Computed values

Q: What does r2SCAN give for Cs2Pb3F8 (C2/m, No. 12)?
A: The c-axis hole effective mass is 1.9 m0 and the mh* along b is 4.6 m0.

Task: estimate the r²SCAN+rVV10 result for Rb3PbGe2Cl9 (P-3m1, No. 164).
Answer: mh (∥ ab) 0.13 m0 and c-axis hole effective mass 0.12 m0

Task: estimate the r2SCAN result for KIO3 (potassium iodate) (R3, No. 146).
Answer: mh (∥ ab) 1.7 m0 and c-axis hole effective mass 0.99 m0

Task: estimate the r2SCAN result for iridarsenite (iridium diarsenide).
Answer: valence-band hole effective mass at an angle of 29° to a 0.31 m0, mh* along b 0.36 m0 and hole effective mass mh* at 29° from the (001) normal 0.54 m0

Q: What does r²SCAN+rVV10 give for RbCu2SbBr6 (R-3, No. 148)?
A: The mh (∥ ab) is 12 m0.

Q: What does r²SCAN+rVV10 give for CsRb2Pb2Br7 (C2/m)?
A: The hole effective mass along the a axis is 0.23 m0, the mh* along b is 0.23 m0 and the effective hole mass along the ab-plane normal is 39 m0.

Task: estimate the r²SCAN+rVV10 result for C16H16CuN2O10 (P-1, No. 2).
Answer: hole effective mass along a direction 22° from [1−10] 9.9 m0

Task: estimate the r²SCAN+rVV10 result for K2NaScCl6 (P21/c, No. 14).
Answer: hole effective mass at 18° from the a* axis 13 m0, mh at 18° to [001] 16 m0 and mh* along b 19 m0

Task: estimate the r2SCAN result for K2CN2 (C2/m).
Answer: mh* along b 1.5 m0 and valence-band hole effective mass at an angle of 2° to a 15 m0

Q: What does r²SCAN+rVV10 give for K3Ba2NpS6 (C2/m)?
A: The hole effective mass along the a axis is 3.8 m0.

Q: What does r²SCAN+rVV10 give for C26H34O8 (P1, No. 1)?
A: The hole effective mass at 11° from the a* axis is 16 m0 and the mh* (9° from b) is 30 m0.

Task: estimate the r2SCAN result for NaAu(IO3)4 (P21/c, No. 14).
Answer: hole effective mass along a direction 3° from [10−1] 6.2 m0, mh* along b 6.5 m0 and hole effective mass along a direction 11° from [101] 13 m0